We ran DFT-PBE on In$_{2}$AlN$_{3}$ (space group P$\bar{3}$m1, No. 164) (at 8 gigapascals) (remark: doubtful) and found that its harmonic mean of the directional hole effective masses is 0.680 m_0.
We ran DFT-PBE on TaNbP$_{2}$ (space group C2, No. 5) and found that its distance from niobium to the closest atom in its first coordination shell is 2.536 Å and its maximum first-shell Nb–neighbour separation r$_{max}$ is 2.548 Å.
We ran r2SCAN+D3(BJ)-ATM on Nb$_{3}$WO$_{8}$ (space group C2/m, No. 12) and found that its near-Fermi-level density of states (DOS, window half-width ≈ 0.4 eV) is 0.426 states/eV per atom.
We ran HSEsol on PbZnS$_{2}$ (space group R$\bar{3}$m, No. 166) and found that its calculated smallest valence-to-conduction band gap at the same k-point is 1.464 eV.
When MnCoNi$_{2}$ (space group Pmmm, No. 47) (under uniaxial strain of -0.5% in the [001] direction) is calculated with AM05, the near-Fermi-level density of states (DOS, window half-width ≈ 0.4 eV) is 1.294 states/eV per atom and the maximum site-projected spin moment is 2.813 μB.
We ran DFT-PBEsol on Ru$_{2}$IrNi$_{2}$Al$_{5}$ (space group P4mm, No. 99) (under biaxial strain of +2.25% in the (001) plane, other dimensions fixed) and found that its near-Fermi-level density of states (DOS, window half-width ≈ 0.2 eV) is 0.468 states/eV per atom, its strain energy E$_{s}$ is 17.30 meV per atom and its mean in-plane normal stress in the tension-positive convention is 9.412 GPa.
We ran rigid-ion Morse (force field) on Ba$_{4}$TiSnO$_{8}$ (space group C2/m, No. 12) and found that its volume is 16 Å3/atom.
We ran DFT-r2SCAN on stannite Cu2CoSiS4 (+1.6% equibiaxial strain in (001)) and found that its out-of-plane strain normal to (001) is -1.874 %.